[HSE06 on r²SCAN geometries] low-density a-InGaZnO4 (ρ = 4.75 g/cm³), O atom (bonded to 1 In, 1 Ga and 2 Zn; 3.73 Å from the defect) at an O vacancy holding two H (charge +2; as one H on metal and a hydroxyl; the missing O was bonded to 2 In and 1 Zn; nearest metals In at 2.0 Å, Zn at 2.5 Å, Zn at 2.8 Å, Zn at 3.7 Å and Ga at 4.0 Å) (remark: such values missed their lab check; a learned potential made the glass; includes a lasting rearrangement of the glass): C_Q(¹⁷O) = 3.83 MHz